Computed values

r2SCAN+rVV10 run on hydroxylated monoclinic HfO2(-111), with 2.3 terminal OH and 2.3 bridging OH per nm², reaction O-H* + VO(OiPr)3 → O-VO(OiPr)2* + iPrOH (first ligand exchange), 1.31 nm² cell finished: length of the newly formed V-O bond in the product = 1.72 angstrom